Calculated properties

1. ordered Ga0.875Al0.125As in F-43m, #216, manganese at the gallium position, chemically ordered alloy, 4a site, 4 As neighbors, mean bond length 2.46 Å: r2SCAN Bader charge on Mn for defect charge state q = 0 0.94 e, Bader charge on Mn for defect charge state q = -1 0.94 e